{"compound": "Hf2 N2 Se1", "space_group": "#194", "method": "HSE06 hybrid DFT", "lattice constant a [Å]": 3.615, "lattice constant c [Å]": 13.17, "density [g/cm³]": 10.34, "mean distance to the nearest neighbour [Å]": 2.282, "shortest distance from N to its first shell of neighbours [Å]": 2.129, "longest distance from N to its first shell of neighbours [Å]": 2.160}
{"compound": "BaInN", "space_group": "P4/nmm", "method": "DFT (PBEsol)", "volume [Å³/atom]": 23.1}
{"compound": "In4AsSb3", "space_group": "P3m1", "method": "vdW-DF-cx", "calculated band gap [eV]": 0.00}
{"compound": "Ga2 In1 P3", "space_group": "#20", "system": "on the lattice of InGa2As3", "method": "HSE06 hybrid DFT", "calculated smallest direct gap [eV]": 1.297}